r2SCAN gives La₂AgP₂O(110) surface [#12] (4.0 Å thick film) a VBM depth below vacuum of 2.91 eV.

WC gives a sheet of AlB₂N₃ a VBM depth below vacuum of 5.50 eV.

r2SCAN+SOC predicts that SrSn₂Te₃(100) surface [#71] (9.1 Å thick film) has a VBM depth below vacuum of 4.21 eV.

r2SCAN predicts that orthorhombic BiMnO₃(001) surface (5.4 Å thick film) has a VBM depth below vacuum of 4.22 eV.